Simulation summary

Rb2CoF4 (I4/mmm)
functional: GGA-PBEsol
mean density of states in a window of roughly ±0.2 eV centred on E_F: 0.757 states/eV per atom
spin polarization near the Fermi level: -100 %
maximum local spin moment: 2.672 Bohr magnetons

C3Si3Sn2 (Amm2, orthorhombic)
functional: revTPSS
formation energy: 0.65 eV per atom

AlCu2O4Sc (R-3m, rhombohedral)
functional: GGA-PBEsol
effective mass of electrons: 0.65 m0

AlAs3Ga3N (P3m1, trigonal)
functional: PET-OMat-S (machine-learned potential)
G_H: 32.07 GPa
modulus of elasticity (Hill average): 83.40 GPa
C11: 105.7 GPa
C12: 58.71 GPa
C13: 35.48 GPa
C33: 158.4 GPa

Al5Ir6Si (Cmmm, orthorhombic)
functional: GGA-PBEsol
remark: without LO-TO splitting
ω_max(Γ): 397 cm^-1

BaCaMnO4 (I4mm, tetragonal), +0.5% strain applied along the [001] axis
functional: r2SCANh
net spin moment: 0.00 μ_B/atom

Ti5Al2C3 (R-3m), +2% biaxial strain in the (11-20) plane
functional: MS-PBEl
mean density of states in a window of roughly ±0.2 eV centred on E_F: 0.331 states/eV per atom

B2GeMgO6 (R-3, rhombohedral), +1.5% shear deformation between [1-100] and [0001]
functional: TPSS
remark: doubtful
effective mass of electrons: 1.07 m0

Nb3Ta2Ti2 (R-3m, rhombohedral)
functional: r2SCAN+SOC
formation energy: 0.06 eV per atom

InAl3P2As2 (Cmm2)
functional: GGA-PBEsol
mean atomic volume: 22.8 Å³ per atom

ordered LiIn0.5Ga0.5SeTe (Aem2, orthorhombic)
functional: HSE06 hybrid DFT
calculated bandgap energy: 1.65 eV

Ir3Co4Pt (P4mm)
functional: MACE-MPA-0 (machine-learned potential)
G_H: 124.4 GPa
modulus of elasticity (Hill average): 323.5 GPa
C11: 482.0 GPa
C12: 133.7 GPa
C13: 216.0 GPa
C33: 344.7 GPa

AlSr3 (P4/mmm, tetragonal)
functional: HSE12s
remark: without LO-TO splitting
ω_max(Γ): 171 cm^-1

ordered Cd0.5Hg0.5S (P4/mmm, tetragonal)
functional: DFT-LDA
mean atomic volume: 19.4 Å³ per atom

LaOSe2Te (P4/nmm, tetragonal)
functional: SCAN
mean density of states in a window of roughly ±0.2 eV centred on E_F: 0.152 states/eV per atom

Pb3SSe2 (C2/m, monoclinic), ordered Immm structure
functional: WC
remark: doubtful: it includes the strain energy of another functional's geometry
relative energy E_rel (reference: C2/c ordering): 0.104 meV per atom

Na2O4Te (I4/mmm, tetragonal)
functional: SevenNet-0 (machine-learned potential)
C44: 22.14 GPa
Poisson's ratio (Voigt–Reuss–Hill average): 0.283
polycrystalline longitudinal sound velocity: 5.683 km/s
polycrystalline shear wave velocity: 3.127 km/s
Debye temperature from elastic wave velocities: 436.2 K

V3Co (Pm-3n), +3% uniaxial strain along [110]
functional: GGA-PBEsol
mean atomic volume: 12.2 Å³ per atom

O5TiW (Amm2, orthorhombic)
functional: GGA-PBEsol
calculated bandgap energy: 0.00 eV

orthorhombic BeN2Si
functional: r2SCAN meta-GGA
density: 3.236 g cm⁻³
mean distance to the closest neighbouring atom: 1.743 angstrom
lattice parameter along the a axis: 4.973 angstrom
b lattice parameter: 5.746 angstrom
cell parameter along the c axis: 4.676 angstrom
shortest Be nearest-neighbor distance: 1.762 angstrom
lab value: density 3.24 g/cm³ (298 K, X-ray), a = 2.869, c = 4.668 Å (mean value; basic cell, superstructure ignored, on the paper's own axes)

Mn7Pd9 (I4/mmm, tetragonal), +2.4% (110) biaxial strain, out-of-plane dimension fixed
functional: GGA-PBEsol
remark: not the ground state
net spin moment: 1.96 μ_B/atom

PtRh4Ti5 (P4/mmm, tetragonal)
functional: PET-OMat-S (machine-learned potential)
mean atomic volume: 15.1 Å³ per atom

AgBr6Pd (C2/m, monoclinic), under biaxial strain of +1% in the (001) plane
functional: rev-vdW-DF2
mean density of states in a window of roughly ±0.2 eV centred on E_F: 0.354 states/eV per atom

LaS2Tl (R-3m, rhombohedral)
functional: MACE-MPA-0 (machine-learned potential)
G_H: 20.03 GPa
modulus of elasticity (Hill average): 51.31 GPa
C11: 74.37 GPa
C12: 24.35 GPa
C13: 25.53 GPa
C33: 55.23 GPa

S2Se4Te2TiV3 (P3m1, trigonal)
functional: rev-vdW-DF2
mean atomic volume: 20.5 Å³ per atom

BaPdRhGe2 (F222), at 1.5 GPa
functional: r2SCAN meta-GGA
calculated bandgap energy: 0.00 eV

I2Zr (R3m, rhombohedral)
functional: MN12-SX
calculated E_g^dir: 1.565 eV
lab value: I2Zr (α (β-MoTe2 type), P21/m): band gap 0.1 eV (approximate, electrical)

Cu7W (Fm-3m, cubic)
functional: EAM (force field)
C11: 107.2 GPa
C12: 116.1 GPa
C44: 76.47 GPa

Mg3Hg2Se2Te3 (Imm2)
functional: vdW-DF-C09
effective mass of electrons: 0.12 m0

Mo2Se3Te3Ti (Cm, monoclinic)
functional: DFT-LDA
mean density of states in a window of roughly ±0.2 eV centred on E_F: 0.347 states/eV per atom

CrO4S (C2/c, monoclinic)
functional: r2SCAN meta-GGA
strong optical absorption onset E_onset at 10 μm⁻¹: 5.359 eV
reflectance at 589 nm: 7.268 %
n(589 nm): 1.738
imaginary part of the refractive index at 589 nm: 0.000
n(193 nm): 1.857
imaginary part of the refractive index at 193 nm: 0.262

Cu8SnGe (P422), -0.5% uniaxial strain along [110]
functional: r2SCAN+SOC
mean atomic volume: 14.0 Å³ per atom